Calculated properties

[TASK on r2SCAN geometries] ZnO (P63mc) with Ti on 2.08% of the Zn sites (8.8×10²⁰ cm⁻³), periodic array of neutral dopants, at the undoped r2SCAN lattice, no spin-orbit coupling (remark: not checked against measurements): mean energy of the lowest minority-spin Ti d level in the conduction band (above the valence band edge) = 3.98 eV, bottom of the lowest minority-spin Ti d level in the conduction band (above the valence band edge) = 3.92 eV, top of the lowest minority-spin Ti d level in the conduction band (above the valence band edge) = 4.08 eV, filling of the lowest minority-spin Ti d level in the conduction band = 0.0 %, share on Ti of the lowest minority-spin Ti d level in the conduction band = 76 %
[r2SCAN] rhombohedral InGaZnO₄ (R3m) with Ti substituting for 25% of the Ga (3.1×10²¹ dopants per cm³), host crystal with unmixed Ga and Zn layers at its undoped r2SCAN lattice constants, regularly spaced neutral dopants, without spin-orbit effects (remark: not checked against measurements; dopant states pin the Fermi level, so the carrier count is an estimate): mean energy of the lowest minority-spin Ti d level in the conduction band (above the valence band edge) = 3.93 eV, bottom of the lowest minority-spin Ti d level in the conduction band (above the valence band edge) = 3.73 eV, top of the lowest minority-spin Ti d level in the conduction band (above the valence band edge) = 4.02 eV, filling of the lowest minority-spin Ti d level in the conduction band = 0.0 %, share on Ti of the lowest minority-spin Ti d level in the conduction band = 68 %